DFT results

r2SCAN gives B1 zinc(II) oxide an electronic contribution to the dielectric constant of 4.76, a lowest zone-centre optical mode frequency of 240 cm-1 and a highest zone-centre vibrational frequency including the LO shift of 544 cm-1. In the lab, ZnO (wurtzite, P63mc) shows an electronic permittivity of 3.75. HSE06 gives rhombohedral La$_2$MgGeO$_6$ (R$\bar{3}$) an electronic contribution to the dielectric constant of 4.11, a lowest zone-centre optical mode frequency of 39 cm-1 and a highest zone-centre vibrational frequency including the LO shift of 732 cm-1. HSE06 predicts that orthorhombic hafnium tin oxide HfSnO$_3$ (Pbam) has an electronic contribution to the dielectric constant of 5.15, a lowest zone-centre optical mode frequency of 35 cm-1 and a highest zone-centre vibrational frequency including the LO shift of 802 cm-1. r2SCAN predicts that triclinic BaCa(O$_2$)$_2$ (P$\bar{1}$) has an electronic contribution to the dielectric constant of 3.33, a lowest zone-centre optical mode frequency of 96 cm-1, a highest zone-centre vibrational frequency including the LO shift of 916 cm-1 and an average frequency of the IR-active modes of 150 cm-1. r2SCAN gives 9R-barium metasilicate an electronic contribution to the dielectric constant of 3.66, a lowest zone-centre optical mode frequency of 111 cm-1 and a highest zone-centre vibrational frequency including the LO shift of 813 cm-1. r2SCAN gives Ba2Sb2O7 (Imma) an electronic contribution to the dielectric constant of 3.98, a lowest zone-centre optical mode frequency of 42 cm-1 and a highest zone-centre vibrational frequency including the LO shift of 753 cm-1. HSE06, on the structure from r2SCAN gives monoclinic neodymium nickel cobalt oxide Nd$_2$NiCoO$_6$ (P2$_1$/c) an electronic contribution to the dielectric constant of 7.72. HSE06, on the structure from r2SCAN gives monoclinic neodymium manganese rhodium oxide Nd$_2$MnRhO$_6$ (P2$_1$/c) an electronic contribution to the dielectric constant of 5.78. HSE06 predicts that monoclinic zinc molybdenum oxide Zn$_3$Mo$_2$O$_9$ (P2$_1$/m) has an electronic contribution to the dielectric constant of 3.16, a lowest zone-centre optical mode frequency of 22 cm-1 and a highest zone-centre vibrational frequency including the LO shift of 1042 cm-1. HSE06 predicts that orthorhombic barium metavanadate (BaV$_2$O$_6$) (C222) has an electronic contribution to the dielectric constant of 3.36, a lowest zone-centre optical mode frequency of -13 cm-1 and a highest zone-centre vibrational frequency including the LO shift of 1052 cm-1. r2SCAN+U predicts that monoclinic zinc tungsten oxide Zn$_2$WO$_4$ (C2/c) has an electronic contribution to the dielectric constant of 6.33, a lowest zone-centre optical mode frequency of 72 cm-1 and a highest zone-centre vibrational frequency including the LO shift of 878 cm-1. r2SCANh predicts that dreyerite (bismuth orthovanadate) has an electronic contribution to the dielectric constant of 5.08, a lowest zone-centre optical mode frequency of 63 cm-1 and a highest zone-centre vibrational frequency including the LO shift of 949 cm-1. HSE06 gives sodalite-type Sr$_4$Al$_6$O$_{12}$Se an electronic contribution to the dielectric constant of 2.67, a lowest zone-centre optical mode frequency of 48 cm-1 and a highest zone-centre vibrational frequency including the LO shift of 935 cm-1. r2SCAN predicts that rhombohedral aluminium arsenite (AlAsO$_3$) (R$\bar{3}$) has an electronic contribution to the dielectric constant of 3.31. HSE06 predicts that LaHfSbO6 (P312) has an electronic contribution to the dielectric constant of 3.60, a lowest zone-centre optical mode frequency of 103 cm-1 and a highest zone-centre vibrational frequency including the LO shift of 696 cm-1. r2SCAN gives Ho3TaO7 (C2221) an electronic contribution to the dielectric constant of 4.21, a lowest zone-centre optical mode frequency of 70 cm-1 and a highest zone-centre vibrational frequency including the LO shift of 899 cm-1.